When a Zn atom (bonded to 4 O at 1.94 to 2.07 Å) (the lower in coupling of 2 such) in non-crystalline In-Zn oxide of metal composition In:Zn = 1:3 (defect-free, quenched sample 5) is calculated with r2SCAN (remark: such values missed their lab check; a learned potential made the glass), the C_Q(⁶⁷Zn) is -15.5 MHz and the asymmetry η<sub>Q</sub> of the quadrupole coupling tensor is 0.63.
We ran r2SCAN on a Zn atom (bonded to 3 O and 1 H; to 4 O without the defect; 1.63 Å from the defect) at an O vacancy holding one H (charge -1; as H on metal; the missing O was bonded to 3 Zn; nearest metals Zn at 1.7 Å, Zn at 1.7 Å, Zn at 2.8 Å, Zn at 3.1 Å and In at 3.1 Å) in non-crystalline In-Zn oxide of metal composition In:Zn = 1:2 (remark: such values missed their lab check; a learned potential made the glass; it may ionize in a larger cell; metals trap two of the electrons, and in HSE06 such forms are almost never as stable as charge +1; includes a lasting rearrangement of the glass) and found that its C_Q(⁶⁷Zn) is 9.5 MHz and its asymmetry η<sub>Q</sub> of the quadrupole coupling tensor is 0.18.
When a Zn atom (bonded to 4 O; 2.23 Å from the defect) at interstitial H (charge -1; as a hydroxyl; nearest metals Zn at 2.2 Å, Zn at 2.4 Å, Zn at 2.5 Å, Zn at 2.6 Å and Zn at 2.7 Å) in non-crystalline Ga-Zn oxide of metal composition Ga:Zn = 1:2 is calculated with HSE06 on r2SCAN geometries (remark: such values missed their lab check; a learned potential made the glass; metals trap two of the electrons, and in HSE06 such forms are almost never as stable as charge +1; includes a lasting rearrangement of the glass), the C_Q(⁶⁷Zn) is 21.8 MHz.
We ran HSE06 on r2SCAN geometries on a Zn atom (bonded to 4 O; 3.87 Å from the defect) at an O vacancy holding two H (charge 0; as two H on metals; the missing O was bonded to 1 Ga and 2 Zn; nearest metals Ga at 1.9 Å, Zn at 1.9 Å, Zn at 2.1 Å, Zn at 3.1 Å and Ga at 3.3 Å) in amorphous mixed oxide of indium, gallium and zinc in the atomic proportions 1:1:2 (remark: such values missed their lab check; a learned potential made the glass) and found that its C_Q(⁶⁷Zn) is -31.8 MHz.
We ran LAK on r2SCAN geometries on a Zn atom (bonded to 4 O and 1 H; to 4 O without the defect; 1.76 Å from the defect) at an O vacancy with one H 2.3 Å away (charge -1; as H on metal; the missing O was bonded to 2 Ga and 1 Zn; the metals nearest to the vacant site are Ga at 1.6 Å, Ga at 1.8 Å, Zn at 2.5 Å, Zn at 2.9 Å and Zn at 3.3 Å) in non-crystalline Ga-Zn oxide of metal composition Ga:Zn = 1:5 (remark: such values missed their lab check; a learned potential made the glass; metals trap two of the electrons, and in HSE06 such forms are almost never as stable as charge +1; the sign means little, as η is near 1) and found that its C_Q(⁶⁷Zn) is 15.7 MHz.
When a Zn atom (bonded to 4 O; 3.90 Å from the defect) at two interstitial H from a split H2 (charge 0; as one H on metal and a hydroxyl; the metals nearest to either H are Zn at 1.8 Å, In at 2.0 Å, Zn at 2.5 Å, In at 2.6 Å and In at 2.6 Å) in non-crystalline In-Zn oxide of metal composition In:Zn = 2:1 is calculated with LAK on r2SCAN geometries (remark: such values missed their lab check; a learned potential made the glass), the C_Q(⁶⁷Zn) is -18.7 MHz.
When a Zn atom (bonded to 3 O; to 4 O without the defect; 3.49 Å from the defect) at interstitial H (charge -1; as a hydroxyl; nearest metals Zn at 2.2 Å, Zn at 2.3 Å, Zn at 2.4 Å, Zn at 2.4 Å and Zn at 2.5 Å) in amorphous In-Zn oxide (In:Zn = 1:5) is calculated with LAK on r2SCAN geometries (remark: such values missed their lab check; a learned potential made the glass; metals trap two of the electrons, and in HSE06 such forms are almost never as stable as charge +1; includes a lasting rearrangement of the glass), the C_Q(⁶⁷Zn) is 48.9 MHz.
When a Zn atom (neighbours O at 1.99, 2.00 and 2.13 Å; H at 1.65 Å; nearest metal Zn at 2.64 Å; 1.65 Å from the defect) at an O vacancy holding one H (charge -1; as H on metal; the missing O was bonded to 2 Ga and 2 Zn; nearest metals Ga at 1.6 Å, Zn at 1.7 Å, Zn at 2.0 Å, Ga at 2.5 Å and Zn at 3.4 Å) in InGaZnO<sub>4</sub> (amorphous, quench rate = 3 K/ps) is calculated with HSE06 on r2SCAN geometries (remark: such values missed their lab check; a learned potential made the glass; it may ionize in a larger cell; metals trap two of the electrons, and in HSE06 such forms are almost never as stable as charge +1), the C_Q(⁶⁷Zn) is 15.1 MHz and the asymmetry η<sub>Q</sub> of the quadrupole coupling tensor is 0.56.
When a Zn atom (bonded to 4 O; to 5 O without the defect; 3.29 Å from the defect) at an O vacancy (charge +2; the missing O was bonded to 1 In and 3 Zn; nearest metals Zn at 1.9 Å, Zn at 2.1 Å, In at 2.5 Å, Zn at 2.6 Å and Zn at 3.1 Å) in amorphous mixed oxide of indium, gallium and zinc in the atomic proportions 2:1:3 is calculated with LAK on r2SCAN geometries (remark: such values missed their lab check; a learned potential made the glass), the C_Q(⁶⁷Zn) is -25.3 MHz.
When a Zn atom (bonded to 4 O; 3.95 Å from the defect) at interstitial H (charge -1; as H on metal; nearest metals In at 1.8 Å, In at 2.8 Å, Zn at 2.9 Å, Ga at 3.2 Å and In at 3.2 Å) in amorphous In-Ga-Zn oxide (In:Ga:Zn = 10:1:1) is calculated with r2SCAN (remark: such values missed their lab check; a learned potential made the glass; usually not the lowest form at this charge; includes a lasting rearrangement of the glass), the C_Q(⁶⁷Zn) is 21.4 MHz and the asymmetry η<sub>Q</sub> of the quadrupole coupling tensor is 0.88.
When a Zn atom (bonded to 4 O; 2.62 Å from the defect) at interstitial H (charge +1; as a hydroxyl; nearest metals Ga at 2.4 Å, Zn at 2.6 Å, Zn at 2.6 Å, Ga at 2.8 Å and Zn at 3.1 Å) in amorphous mixed oxide of indium, gallium and zinc in the atomic proportions 1:3:6 is calculated with r2SCAN (remark: such values missed their lab check; a learned potential made the glass), the C_Q(⁶⁷Zn) is 16.2 MHz and the asymmetry η<sub>Q</sub> of the quadrupole coupling tensor is 0.48.
When a Zn atom (bonded to 4 O at 1.94 to 2.08 Å) (the higher in coupling of 2 such) in amorphous mixed oxide of indium, gallium and zinc in the atomic proportions 1:2:1 (defect-free, quenched sample 7) is calculated with r2SCAN (remark: such values missed their lab check; a learned potential made the glass; the sign means little, as η is near 1), the C_Q(⁶⁷Zn) is 22.3 MHz and the asymmetry η<sub>Q</sub> of the quadrupole coupling tensor is 0.99.
When a Zn atom (neighbours O at 1.92, 2.03 and 2.07 Å; H at 1.60 Å; nearest metal Zn at 2.56 Å; 1.6 Å from the defect) at interstitial H (charge -1; as H on metal; nearest metals Zn at 1.6 Å, Zn at 1.8 Å, Ga at 2.9 Å, Zn at 3.2 Å and Zn at 3.3 Å) in non-crystalline Ga-Zn oxide of metal composition Ga:Zn = 1:1 is calculated with HSE06 on r2SCAN geometries (remark: such values missed their lab check; a learned potential made the glass; usually not the lowest form at this charge), the C_Q(⁶⁷Zn) is -24.8 MHz and the asymmetry η<sub>Q</sub> of the quadrupole coupling tensor is 0.37.
When a Zn atom (bonded to 4 O at 1.93 to 1.99 Å) in amorphous In-Ga-Zn oxide (In:Ga:Zn = 5:1:6) (defect-free, quenched sample 6) is calculated with HSE06 on r2SCAN geometries (remark: such values missed their lab check; a learned potential made the glass), the C_Q(⁶⁷Zn) is 26.7 MHz.
We ran r2SCAN on a Zn atom (bonded to 4 O; 3.97 Å from the defect) at interstitial H (charge -1; as H on metal; nearest metals Zn at 1.8 Å, In at 1.8 Å, Zn at 3.2 Å, Ga at 3.4 Å and Ga at 3.7 Å) in amorphous mixed oxide of indium, gallium and zinc in the atomic proportions 4:1:1 (remark: such values missed their lab check; a learned potential made the glass; usually not the lowest form at this charge; includes a lasting rearrangement of the glass) and found that its C_Q(⁶⁷Zn) is 16.8 MHz and its asymmetry η<sub>Q</sub> of the quadrupole coupling tensor is 0.53.
We ran LAK on r2SCAN geometries on a Zn atom (bonded to 5 O; to 4 O without the defect; 3.07 Å from the defect) at interstitial H (charge -1; as a hydroxyl; nearest metals Ga at 2.4 Å, Ga at 2.6 Å, Zn at 2.7 Å, Ga at 2.8 Å and In at 3.0 Å) in amorphous mixed oxide of indium, gallium and zinc in the atomic proportions 1:4:1 (remark: such values missed their lab check; a learned potential made the glass; it may ionize in a larger cell; metals trap two of the electrons, and in HSE06 such forms are almost never as stable as charge +1) and found that its C_Q(⁶⁷Zn) is 40.1 MHz.
When a Zn atom (bonded to 4 O; 3.60 Å from the defect) at an O vacancy with one H 2.9 Å away (charge -1; as H on metal; the missing O was bonded to 4 Zn; the metals nearest to the vacant site are Zn at 1.1 Å, Zn at 1.6 Å, Zn at 2.2 Å, Zn at 3.2 Å and Zn at 3.3 Å) in amorphous mixed oxide of indium, gallium and zinc in the atomic proportions 1:1:4 is calculated with r2SCAN (remark: such values missed their lab check; a learned potential made the glass; metals trap two of the electrons, and in HSE06 such forms are almost never as stable as charge +1; includes a lasting rearrangement of the glass; the sign means little, as η is near 1), the C_Q(⁶⁷Zn) is 27.7 MHz and the asymmetry η<sub>Q</sub> of the quadrupole coupling tensor is 0.95.
When a Zn atom (bonded to 5 O; 2.91 Å from the defect) at interstitial H (charge +1; as a hydroxyl; nearest metals In at 2.5 Å, Ga at 2.6 Å, Zn at 2.6 Å, In at 2.6 Å and In at 2.7 Å) in amorphous mixed oxide of indium, gallium and zinc in the atomic proportions 3:1:1 is calculated with HSE06 on r2SCAN geometries (remark: such values missed their lab check; a learned potential made the glass; the sign means little, as η is near 1), the C_Q(⁶⁷Zn) is 10.3 MHz.